Computed values

HSE06 on r2SCAN geometries gives an O atom (bonded to 1 In, 2 Ga and 1 Zn; to 1 In, 1 Ga and 1 Zn without the defect; 3.46 Å from the defect) at an O vacancy (charge +2; the missing O was bonded to 1 In, 1 Ga and 2 Zn; nearest metals Zn at 1.8 Å, Zn at 1.8 Å, Ga at 2.7 Å, In at 3.0 Å and Zn at 3.0 Å) in melt-quenched amorphous InGaZnO4 (quench rate 3 K/ps) (remark: such values missed their lab check; a learned potential made the glass; includes a lasting rearrangement of the glass) a ¹⁷O C_Q of -1.98 MHz.

LAK on r2SCAN geometries predicts that an O atom (bonded to 1 In and 4 Zn; 2.58 Å from the defect) at an O vacancy holding one H (charge -1; as H on metal; the missing O was bonded to 2 In and 2 Zn; nearest metals Zn at 1.8 Å, In at 2.0 Å, In at 2.3 Å, Zn at 2.4 Å and Zn at 3.3 Å) in amorphous indium zinc oxide with an atomic In:Zn ratio of 1:3 (remark: such values missed their lab check; a learned potential made the glass; it may ionize in a larger cell; metals trap two of the electrons, and in HSE06 such forms are almost never as stable as charge +1) has a ¹⁷O C_Q of -1.82 MHz.

r2SCAN gives an O atom (bonded to 3 In at 2.05 to 2.14 Å) in amorphous In-Ga-Zn oxide (In:Ga:Zn = 2:2:1) (defect-free, quenched sample 2) (remark: such values missed their lab check; a learned potential made the glass) a ¹⁷O C_Q of 3.32 MHz and an EFG asymmetry parameter η of 0.75.

r2SCAN predicts that an O atom (bonded to 3 In and 1 Zn; 3.26 Å from the defect) at an O vacancy (charge 0; the missing O was bonded to 3 In and 1 Zn; nearest metals Zn at 1.7 Å, In at 2.1 Å, In at 2.1 Å, In at 2.6 Å and In at 3.5 Å) in amorphous multicomponent oxide with In, Ga and Zn cations in a mole ratio of 2:1:1 (remark: such values missed their lab check; a learned potential made the glass) has a ¹⁷O C_Q of -3.32 MHz and an EFG asymmetry parameter η of 0.71.